Q: What does r²SCAN give for the (011) surface plane of Al1 V1 W2 (Ama2) (top layer VWAl, then W and, on the other side, top layer V, then W₂Al)?
A: The mean surface energy is 2.97 J/m² and the mean tensile surface stress averaged over directions is 1.5 N/m.

Task: estimate the r²SCAN result for the (0001) surface plane of C2 Cr6 N1 (P3̄1m) (top layer N, then 2 Cr and, on the other side, top layer 2 Cr, then Cr).
Answer: mean surface energy 2.42 J/m² and mean tensile surface stress averaged over directions -1.6 N/m

Task: estimate the r²SCAN result for the (112̄1) surface plane of Mn1 Ni1 P1 (P6̄2m) (top layer 2 P, then 2 Mn and, on the other side, top layer NiP, then Mn).
Answer: mean surface energy 1.20 J/m² and mean tensile surface stress averaged over directions 1.7 N/m

Task: estimate the r²SCAN+rVV10 result for the (100) surface plane of As3 Sb1 Sn2 Zn2 (C2) (top layer a half layer of SbAs, then ZnSn).
Answer: mean surface energy 0.76 J/m² and mean tensile surface stress averaged over directions 1.1 N/m